{"formula": "InGaZnO4 (amorphous, low density, 5.53 g/cm³)", "case": "H atom (neighbours Ga at 1.63 Å (which has 3 O), Zn at 1.73 Å (2 O); nearest O at 2.49 and 2.73 Å) at an O vacancy holding two H (charge 0; as two H on metals; the missing O was bonded to 1 Ga and 2 Zn; nearest metals Zn at 1.7 Å, Ga at 2.2 Å, Zn at 2.6 Å, Zn at 3.3 Å and Ga at 3.7 Å)", "xc": "HSE06 on r2SCAN geometries", "remark": "such values missed their lab check, which had only other elements; a learned potential made the glass; includes a lasting rearrangement of the glass", "electric quadrupole coupling constant C_Q of the ²H nucleus [MHz]": 0.082, "quadrupole asymmetry parameter η": 0.26}